DFT results

Calculations on LiSiBO4 [I-4] with DFT-r2SCAN yield a shear modulus of 77 GPa and a Young's modulus of elasticity of 184 GPa.
With DFT-r2SCAN, we obtain for monoclinic barium bismuthate [#12] a shear modulus of 46 GPa and a Young's modulus of elasticity of 123 GPa.